DFT results

compound	symmetry	case	method	remark	result
outward migration of oxygen at Nb(110)	-	1.6 O nm⁻², initial state: lowest-energy site 2.15–4.3 Å deep, final state: lowest-energy site ≤ 2.15 Å deep	RPBE + harmonic transition-state theory on rescaled rev-vdW-DF2 geometries and vibrations	-	log₁₀[k(200 °C)/s⁻¹] -1.8; log₁₀[k(300 °C)/s⁻¹] 0.8; log₁₀[k(400 °C)/s⁻¹] 2.6
amorphous In-Ga-Zn oxide (In:Ga:Zn = 2:1:3)	-	O atom (bonded to 1 In and 3 Zn; 3.27 Å from the defect) at an O vacancy holding one H (charge -1; as H on metal; the missing O was bonded to 1 In and 2 Zn; nearest metals Zn at 1.9 Å, Zn at 2.2 Å, In at 2.4 Å, In at 2.8 Å and Zn at 3.1 Å)	LAK on r2SCAN geometries	such values missed their lab check; a learned potential made the glass; it may ionize in a larger cell; metals trap two of the electrons, and in HSE06 such forms are almost never as stable as charge +1	¹⁷O quadrupolar coupling constant C_Q -1.55 MHz
amorphous TiO2 with 4.1 OH per nm²	-	reaction O-H* + MoCl5 → O-MoCl4* + HCl at a full inhibitor layer of butanethiol (bound by BuSH + OH* → C4H9S* + H2O; 2.7 per nm²), 1.46 nm² cell	r2SCAN+rVV10	an unconfirmed saddle; one patch of a glass that a learned potential made	partial charge of the reacting O atom at the transition state from Bader analysis -1.20 e; partial charge of the reacting H atom at the transition state from Bader analysis 0.47 e; partial charge of the reacting Mo atom at the transition state from Bader analysis 2.02 e; partial charge of the reacting Cl atom at the transition state from Bader analysis -0.49 e
dissociative electron attachment to gas-phase CH₂SH yielding HSCH⁻ + H	-	parent molecule: sulfanylmethyl radical	r2SCAN-D4//ωB97X-D3(BJ)	not checked against measurements	thermochemical threshold at 0 K 3.29 eV
HfCl₄/monoclinic WO₃(001) adsorption system, bare surface	-	not dissociated, surface concentration 0.92E14 cm-2	r2SCAN+rVV10	not checked against measurements	adsorption energy, negative when adsorption is favourable -1.59 eV
CH₂ICHO* → CH₂ICO* + H* on Ru(0001)	-	-	harmonic transition-state theory on rev-vdW-DF2	this method missed its lab check on barriers; a reactant or product has no intact minimum; further bonds break past the saddle	log10(k1/s⁻¹), forward step, T = 200 °C 13.0; log10(k1/s⁻¹), forward step, T = 300 °C 13.1; log10(k1/s⁻¹), forward step, T = 400 °C 13.1; log₁₀ of the surface reaction probability per collision from the gas phase at 300 °C 0.0
the gas-phase reaction Ni(MeCp)2 + H2O → Ni(MeCp)(OH) + MeCpH	-	-	ωB97M-V//PBE0-D3(BJ)	not checked against measurements; unsure, as CCSD(T) disagrees	heat of reaction at 298 K (ΔH, negative if exothermic) 93.4 kJ mol⁻¹; ΔG (298 K, 1 bar) 80 kJ mol⁻¹; ΔG (500 K, 1 bar) 70 kJ mol⁻¹; ΔG (700 K, 1 bar) 60 kJ mol⁻¹
tetragonal Hf₀.₅Zr₀.₅O₂:Sc,Ta (P42/nmc, 6.25% Sc and 6.25% Ta relative to all cations)	-	0 GPa, Hf₁₄Zr₁₄Sc₂Ta₂O₆₄ quasirandom supercell, single configuration	HSE06 on r2SCAN+rVV10 geometries	not checked against measurements	calculated bandgap (counting any defect levels) 5.5 eV
a-Al₂O₃ (7.2 OH/nm²)	-	reaction O-H* + RuCpEt(CO)2 → O-RuEt(CO)2* + CpH (RuCpEt(CO)2 = dicarbonyl(cyclopentadienyl)(ethyl)ruthenium), 1.11 nm² periodic slab model	optB88-vdW//r2SCAN+rVV10	not checked against measurements; one patch of a glass that a learned potential made; the slab has a lower form	reaction energy from the separated reactants to the adsorbed products -0.58 eV; overall reaction energy, separated reactants to separated products -0.43 eV; desorption energy E_des of the gas-phase product 0.15 eV
three-step thermal ALD of TiAl on aluminum-terminated γ-phase TiAl(110) with TiF₄, Al(CH₃)₃ and H₂ dosed in that order	-	doses: 10 Pa for 2 s then 100 Pa for 10 s then 100 Pa for 10 s, with 5 s purges	a mean-field microkinetic model on optB88-vdW//rev-vdW-DF2 (worse than guessing on published processes)	this model missed its lab check; saturation is unsure, as dense layers rebuild the surface; no growth of TiAl, with solid TiC favoured; that may be false, as this functional puts deposition too far uphill; not yet steady	net growth per cycle of aluminum at a deposition temperature of 100 °C 0.00 atoms/nm²; net growth per cycle of titanium at a deposition temperature of 100 °C 0.019 atoms/nm²; net growth per cycle of aluminum at a deposition temperature of 300 °C 0.032 atoms/nm²; net growth per cycle of titanium at a deposition temperature of 300 °C 0.00 atoms/nm²
reaction MoHCp(CO)3(g) + 3/4 CH3OH(g) → Mo(s) + CpH(g) + 3/8 CH2CHCCH(g) + 3/2 CO2(g) + 3/4 HCHO(g)	-	-	RPBE//rev-vdW-DF2	this method missed its lab check, putting depositions too far uphill	electronic energy change of the reaction, ΔE 0.82 eV; ΔrG at 200 °C, pi = 1 bar for every gas -0.41 eV; ΔrG at 300 °C, pi = 1 bar for every gas -0.66 eV; ΔrG at 400 °C, pi = 1 bar for every gas -0.90 eV
gas-phase dissociation Si(NH2)(OMe)3⁺ → Si(OMe)3 + NH2⁺	-	-	ωB97M-V//ωB97X-D3(BJ)	not checked against measurements	E_diss at 0 K 7.11 eV
ZrO₂ in the polar orthorhombic phase (space group Pca2_1, No. 29) with uncompensated V_O on 1.56% of O sites	-	(111) film, biaxial misfit strain +2%, Zr₃₂O₆₃ computational cell, one domain, axis 1 longest, P defined relative to fluorite and pointing along axis 3	r2SCAN+rVV10	not checked against measurements	effective piezoelectric coefficient d33,f of a clamped film along the film normal -0.95 pm/V
H + Ar system (two neutral atoms in free space)	-	lowest-energy state found, μ > 0 for Ar(δ+) polarity	scalar-relativistic r2SCAN	-	μ(R = 0.25 Å) 1.39 D; μ(R = 0.3 Å) 2.00 D; μ(R = 0.35 Å) 2.53 D; μ(R = 0.4 Å) 2.76 D; μ(R = 0.45 Å) 2.86 D; μ(R = 0.5 Å) 2.90 D
dissociative electron attachment to gas-phase NiI producing Ni⁻ and I	-	-	CCSD(T)//ωB97X-D3(BJ)	not checked against measurements; includes a large, rough spin-orbit shift	thermochemical threshold at 0 K 1.70 eV
reaction Rh(C2H4)2(acac)(g) + 8 N2O(g) → Rh(s) + 2 C2H4(g) + 5 CO2(g) + 7/2 H2(g) + 8 N2(g)	-	acac: acetylacetonate	CCSD(T) with measured sublimation enthalpies	-	reaction enthalpy at 298 K -23.74 eV
β-Si3N4	P63/m	interstitial H next to interstitial O, net spin 1 μB at charge 0 and 0 μB at charge -1, in a metastable form at charge -1	HISS	one charge is never the lowest (negative U); such values missed their lab check	emission bandwidth at 0 K for electron capture by a center of charge 0 0.51 eV
amorphous In-Ga-Zn oxide (In:Ga:Zn = 2:1:1)	-	In atom (bonded to 6 O; 3.84 Å from the defect) at an O vacancy (charge +2; the missing O was bonded to 1 In and 2 Ga; nearest metals In at 2.0 Å, Ga at 2.6 Å, Ga at 2.7 Å, Zn at 3.1 Å and Zn at 3.3 Å)	LAK on r2SCAN geometries	such values missed their lab check, which had only other elements; a learned potential made the glass; the sign means little, as η is near 1	¹¹⁵In quadrupolar coupling constant C_Q 237 MHz
gas-phase ion-pair formation e⁻ + ZrCl2(OMe)2 → ZrCl(OMe)2⁺ + Cl⁻ + e⁻	-	-	B2GP-PLYP-D3(BJ)//ωB97X-D3(BJ)	not checked against measurements	thermochemical threshold at 0 K 8.04 eV
polar Pca2₁ Hf₀.₅Zr₀.₅O₂ with cation-site fractions of 3.12% Mg and 3.12% W	-	σ = 0, Hf₁₅Zr₁₅MgWO₆₄ SQS (one configuration), monodomain, direction 1 = longest axis, direction 3 = +P defined from the fluorite structure	GGA-PBEsol	not checked against measurements	piezoelectric coefficient e33 -1.50 C/m2; piezoelectric coefficient e31 -1.92 C/m2; piezoelectric coefficient e32 -1.62 C/m2; piezoelectric coefficient e15 -0.30 C/m2; piezoelectric coefficient e24 0.70 C/m2
gas-phase dissociative ionization e⁻ + PCl2(SMe) → PCl(SMe) + Cl⁺ + 2 e⁻	-	-	PBE0-D3(BJ)//ωB97X-D3(BJ)	not checked against measurements	thermochemical threshold at 0 K 16.26 eV
dried amorphous SiO2, with strained, exposed Si and 1.4 free OH per nm²	-	reaction [C2H6N]* + MoCl5 → Cl* + [C2H6N]MoCl4 at a full inhibitor layer of (dimethylamino)trimethylsilane (bound by SiMe3(NMe2) → SiC3H9* + C2H6N*; 0.7 per nm²), 1.45 nm² cell, gas at 10 Pa	transition-state theory on rev-vdW-DF2//r2SCAN+rVV10	not checked against measurements; one patch of a glass that a learned potential made; the slab has a lower form; with estimated vibrations	log10(r_net / s⁻¹) per site at 250 °C, competing reactions neglected -9.1; log10(r_net / s⁻¹) per site at 400 °C, competing reactions neglected -7.3; log10(r_net / s⁻¹) per site at 550 °C, competing reactions neglected -6.2
gas-phase reaction Al(dmap)Cl2 → AlCl2 + dmap	-	dmap: 1-dimethylamino-2-propoxide	PBE0-D3(BJ)	not checked against measurements	ΔH_rxn at 298 K 566.9 kJ mol⁻¹; molar reaction entropy at 298 K, 1 bar 216 J/(mol K)
dissociation of adsorbed H₂ into 2 adsorbed H atoms on Ir(111) at a Zn precoverage of 15.5 nm⁻²	-	periodic surface cell of 1.03 square nanometres	harmonic transition-state theory on rev-vdW-DF2	this method missed its lab check on clean surfaces' barriers; only an estimate, as no saddle converged	log10(k1/s⁻¹), forward step, T = 200 °C -4.3; log10(k1/s⁻¹), forward step, T = 300 °C -1.9; log10(k1/s⁻¹), forward step, T = 400 °C -0.1; common logarithm of the rate constant of the back reaction in s⁻¹ per site, at 300 °C and unit coverages 7.9; log₁₀ of the surface reaction probability per collision from the gas phase at 300 °C -13.1